Computed values

- tetragonal PbW$_{12}$V (I4/mmm, no. 139): r2SCAN formation enthalpy 0.07 eV per atom
- monoclinic VGd$_{2}$O$_{2}$Se$_{2}$ (C2/m, no. 12): r2SCAN formation enthalpy -2.65 eV per atom
- monoclinic AlGaSe$_{3}$ (Cm, no. 8): r2SCAN formation enthalpy -0.84 eV per atom
- LiHfPd (I4mm): r2SCAN formation enthalpy -0.46 eV per atom
- Pd7RhS8 (Pm): r2SCAN formation enthalpy -0.44 eV per atom
- orthorhombic Zn$_{14}$AgTlS$_{16}$ (Imm2, no. 44): r2SCANh formation enthalpy -0.91 eV per atom
- monoclinic AuMnTe$_{4}$ (P2/m, no. 10): PBEsol formation enthalpy -0.11 eV per atom
- tetragonal Cu$_{8}$SrBa$_{16}$Te$_{7}$O$_{48}$ (P4/mmm, no. 123): r2SCAN+U formation enthalpy -2.05 eV per atom
- rhombohedral TiBaP$_{2}$ (R-3m, no. 166): r2SCAN formation enthalpy -1.09 eV per atom
- triclinic Al$_{15}$Lu$_{17}$O$_{48}$ (P-1, no. 2): r2SCAN formation enthalpy -3.60 eV per atom
- hexagonal PbHf3N2 (P63/mmc): r2SCAN formation enthalpy -1.25 eV per atom
- hexagonal MoHfC$_{2}$ (P6$_{3}$/mmc, no. 194): r2SCAN formation enthalpy -0.64 eV per atom
- holmium tin oxide pyrochlore: r2SCAN+rVV10 formation enthalpy -2.95 eV per atom
- RuOs3 (P63/mmc): r2SCAN formation enthalpy -0.01 eV per atom
- cubic Pb$_{15}$TlTe$_{16}$ (Im-3m, no. 229): r2SCAN formation enthalpy -0.48 eV per atom
- monoclinic OsIrSbTeSeS (Pc, no. 7): r2SCAN+rVV10 formation enthalpy -0.36 eV per atom
- tetragonal La$_{5}$Si$_{4}$ (P4$_{1}$2$_{1}$2, no. 92): r2SCAN formation enthalpy -0.77 eV per atom
- rhombohedral TlFeCO$_{6}$Se (R3, no. 146): r2SCAN+U+rVV10 formation enthalpy -1.27 eV per atom
- double perovskite TaScSr$_{2}$O$_{6}$ (P2$_{1}$/c, no. 14): PBE0 formation enthalpy -3.35 eV per atom
- orthorhombic Ge$_{2}$Nb$_{5}$S$_{10}$ (Cmcm, no. 63): r2SCAN+rVV10 formation enthalpy -1.11 eV per atom
- rhombohedral Cd$_{5}$Te$_{4}$S (R3m, no. 160): r2SCAN+rVV10 formation enthalpy -0.54 eV per atom
- rhombohedral Al$_{3}$GaRh$_{2}$Mn (R3m, no. 160): r2SCAN formation enthalpy -0.75 eV per atom
- HgCrO4 (C2/c): r2SCAN+U formation enthalpy -1.25 eV per atom
- tetragonal Al$_{2}$Zn$_{2}$Ir$_{5}$NaAs (P4/nmm, no. 129): r2SCAN formation enthalpy -0.59 eV per atom